1. NbTiCaBaO6 (P4mm): DFT-r2SCAN DOS within ~0.4 eV of EF 0.216 states/eV per atom
2. TaTi3Si8 (C222), Hf_Ti (site 2 of 2), 1 in 6: DFT-r2SCAN DOS within ~0.4 eV of EF 0.257 states/eV per atom
3. InGaAl2Se6 (R3): LAK (remark: doubtful: the average over energy may be far from the value at the Fermi level itself, and can even change the other way) DOS within ~0.4 eV of EF 0.004 states/eV per atom
4. Si2CGe (R3m), neutral F interstitial, 28-atom cell: RPBE+D3 DOS within ~0.4 eV of EF 0.180 states/eV per atom
5. ZrHf9 (P-6m2): DFT-PBEsol DOS within ~0.4 eV of EF 0.908 states/eV per atom
6. Nb4AsP3 (Pmm2), under -2% of biaxial strain in the (001) plane ({001} on the underlying tetragonal axes): DFT-PBEsol DOS within ~0.4 eV of EF 0.283 states/eV per atom
7. HfCo2Si2 (I4/mmm), Ge_Si, 1 in 10: RPBE DOS within ~0.4 eV of EF 0.544 states/eV per atom
8. PbTa3 (Pm-3n), Zr_Ta, 1 in 24: DFT-r2SCAN (remark: doubtful) DOS within ~0.4 eV of EF 0.859 states/eV per atom
9. Ba2HfRuO6 (P4/mmm): DFT-r2SCAN (remark: not the ground state) DOS within ~0.4 eV of EF 0.193 states/eV per atom, spin polarization ratio near the Fermi energy -71.59 %, largest local spin magnetic moment μ_spin 1.530 μ_B
10. NiCo2Si6 (Immm), Cu_Co, 12.5% Cu: DFT-PBEsol DOS within ~0.4 eV of EF 0.202 states/eV per atom
11. Hf2SeTe3 (P3m1), Bi_Te (site 3 of 3), 1 in 12: rVV10 DOS within ~0.4 eV of EF 0.506 states/eV per atom
12. GeSiCSn (P63mc), neutral Sn_Si, 32-atom cell: DFT-PBEsol DOS within ~0.4 eV of EF 0.115 states/eV per atom